{"compound": "Pt4Zn4Ga3", "space_group": "Immm", "method": "r2SCAN", "intraband plasma frequency [eV]": 5.66, "Fermi velocity v_F (rms) [×10⁵ m/s]": 6.88, "ρ_0λ product [×10⁻¹⁶ Ω m²]": 12.7, "ħω_p,min [eV]": 5.28, "ω_p,max [eV]": 5.90, "ρλ product along the best axis [×10⁻¹⁶ Ω m²]": 12.1}
{"compound": "NiGaAtO6", "space_group": "P-31c", "method": "r2SCAN+U", "distance to the convex hull [meV/atom]": 175, "mass per unit volume [g/cm^3]": 7.11, "spin-orbit-corrected formation energy per atom [eV/atom]": -0.829}
{"compound": "Ba2GaBi5", "space_group": "I4mm", "method": "r2SCAN+rVV10", "CIE 1976 lightness": 81, "CIE 1976 a* coordinate": 0.00, "b* value": 0.00, "CIE 1976 a,b chroma": 0.00}
{"compound": "Zr2Mn2Sn", "space_group": "Cmmm", "method": "r2SCAN + spin-orbit coupling", "MAE/V [MJ/m³]": 0.33, "MCA energy [meV per magnetic atom]": 0.10}
{"compound": "Na2CoGeO4", "space_group": "Pmn21", "method": "r2SCAN+U", "mean combined spin moment of each Co atom and the polarization it induces [Bohr magnetons]": 3}
{"compound": "CsGdCdSe3", "space_group": "Cmcm", "method": "r2SCAN+rVV10", "bulk modulus divided by modulus of rigidity": 1.52, "longitudinal elastic wave velocity (v_l) [km s⁻¹]": 2.98, "speed of sound (transverse waves) [km s⁻¹]": 1.76, "mean sound velocity v_m [km s⁻¹]": 1.95, "Debye temperature T_D [K]": 184, "minimum phonon thermal conductivity [W/m-K]": 0.36}
{"compound": "Na2CrIr2S6", "space_group": "C2/m", "method": "r2SCAN", "Cr spin moment magnitude (with SOC) [Bohr magnetons]": 2.78, "Ir spin moment magnitude (with SOC) [Bohr magnetons]": 0.11, "net spin magnetisation including spin-orbit coupling [μB per formula unit]": 2.44}
{"compound": "Sc5Ni3", "space_group": "P63/mcm", "method": "r2SCAN", "calculated bandgap energy [eV]": 0.0}